With DFT (PBEsol), we obtain for ordered AlAs$_{0.5}$Sb$_{0.5}$ (R3m) (-4.5% [0001] uniaxial strain, lateral dimensions fixed) a lowest optical phonon frequency at Γ (imaginary shown as negative) of 46.47 cm-1.